K<sub>2</sub>SbAs<sub>3</sub>Te<sub>2</sub> (P1, #1) / HSE / computed least direct gap 1.48 eV / computed band gap with spin-orbit coupling 1.40 eV
Li<sub>7</sub>O<sub>2</sub>N (Immm, #71) / GGA-PBE / formation energy -1.15 eV per atom